Q: What does LDA give for In2GaAlSb4 (space group R3m)?
A: The lowest zone-center optical phonon frequency (negative if imaginary) is 29.91 1/cm.

Q: What does GGA-PBEsol give for LaYV2O6 (space group P-3m1)?
A: The magnetization M is 0.35 μ_B/atom.

Q: What does GGA-PBEsol give for ordered Ba0.5Sr0.5H2 (space group P4/mmm)?
A: The bulk modulus B is 34 GPa.

Task: estimate the r²SCAN result for RbCuFeO2 (space group C2/m).
Answer: largest local magnetic moment (spin contribution) 3.500 μB

Q: What does SevenNet-0 (machine-learned potential) give for a 2D form of IrRuCl6 (-1% uniaxial strain along the shortest lattice vector)?
A: The strain-induced change in total energy is 0.283 meV per atom and the 2D uniaxial stress σ (positive in tension) is -0.226 N/m.

Task: estimate the PET-OMat-S+D3(BJ) (machine-learned potential) result for WMoS3Te (space group P3m1) (+2% equibiaxial strain in (0001)).
Answer: strain-induced change in total energy 10.78 meV per atom and ⟨σ∥⟩ (tension positive) 4.468 GPa

Q: What does r²SCAN give for Li2MgZrO4 (space group I-4m2) (uniaxial strain ε = -0.8% along [001]) (remark: without LO-TO splitting)?
A: The highest-frequency Γ mode without LO–TO splitting is 551 1/cm.

Q: What does LDA give for LiBO2 (space group I-42d)?
A: The mean clamped-ion dielectric constant is 2.962, the n_avg (long-wavelength limit, mean over directions) is 1.721 and the signed birefringence (nε − nω) is 0.020.